Computed values

## Bi3Pb2Zn2As in C2
DFT-HSE06 results
mean atomic volume: 33.6 Å³ per atom

## IrKS2 in P-3m1
DFT (LDA) results
remark: without LO-TO splitting
maximum zone-center phonon frequency (no LO-TO splitting): 357 1/cm